Task: estimate the r2SCAN meta-GGA result for an added carbon atom in amorphous Ru37Ta37N26 (mean over sampled cells, zero-point vibrations neglected) (remark: not checked against measurements; an unconverged hop may be higher; a cell of the glass isn't fully settled; the settled glass's own saddles weren't calculated, which makes the barrier unsure; for H in metallic glasses such barriers are mostly above the measured ones; a learned potential made the glass).
Answer: activation energy of permeation (per atom, from diamond) 1.72 eV and activation energy of diffusion 2.09 eV

Q: What does r2SCAN meta-GGA give for an added carbon atom in amorphous Ru70Ta30 (mean over sampled cells, zero-point vibrations neglected) (remark: not checked against measurements; for H in metallic glasses such barriers are mostly above the measured ones; a learned potential made the glass)?
A: The activation energy of permeation (per atom, from diamond) is 1.13 eV and the activation energy of diffusion is 1.33 eV.

Task: estimate the r2SCAN meta-GGA result for an extra B atom in amorphous Ti60Ni40 (mean over cells, without zero-point energy) (remark: not checked against measurements; the chain of hops may not join up in DFT; a learned potential made the glass).
Answer: activation energy of permeation (per atom, from α-rhombohedral B) 0.37 eV